Computed values

OTi6 (space group P-31c) was studied in r2SCAN+rVV10//rev-vdW-DF2 (remark: not checked against measurements), where its heat of formation equals -0.92 eV/atom.
a freestanding (101)-oriented tetragonal HfO2 (P42/nmc) thin film with a thickness of 5 cation layers (3.6 × 3.6 × 5.2 Å cell setting, +3% equibiaxial strain, adsorbate-free, no symmetry breaking allowed) was studied in r2SCAN+rVV10 (remark: not checked against measurements), where its bulk stress σ_xx at the same strain (x along the 7.34 Å in-plane cell edge, tension positive) equals 9.03 GPa, its in-plane stress perpendicular to the 7.34 Å cell edge in the bulk crystal at the same strain (tensile positive) equals 3.84 GPa and its absolute value of the bulk shear stress τ_xy at the film's strain (x along the 7.34 Å lattice vector, z along the film normal) equals 0.00 GPa.
monoclinic (P21/c) ZrO2 with Al on 6.25% of the cation sites, Gd on 6.25% of the cation sites and compensating vacancies on 3.12% of the O sites (stress-free, one quasi-random Zr28Al2Gd2O62 cell) was studied in r2SCAN+rVV10, where its Bader charge of Al (average) equals 2.59 e, its Bader charge of Zr (average) equals 2.67 e, its Bader charge of Gd (average) equals 2.20 e and its Bader charge of O (average) equals -1.36 e.
Within transition-state theory on HSE06-D3(BJ)//r2SCAN+rVV10 (no better than guessing on published processes), the initial uptake of bis(ethylcyclopentadienyl)ruthenium after the inhibitor butanethiol (100 Pa; a layer with a one-molecule gap in each cell wherever it stays) on wurtzite CoO(0001) with 5.7 bridging OH per nm² (a model of cobalt's native oxide) versus methylated amorphous SiO2 (a model of SiOCH), with 2.8 Si-CH3 and 1.4 OH per nm² (at 10 Pa precursor) (remark: r2SCAN+rVV10 missed its lab check on sticking probabilities; first steps on ideal surfaces, not a film's selectivity; one patch of a glass that a learned potential made; the limits are for a further step that takes 1 s or no time; the slab may have a lower form; this approach missed its lab check on selectivity; uptake on SiOCH may be too high; uptake on oxidised Co may be too low) is found to have a lower bound on log10 of the oxidized Co:SiOCH uptake-rate ratio at 150 °C of -19.2 and an upper bound of the log10 uptake-rate ratio of oxidised Co to SiOCH at 150 °C of -15.8.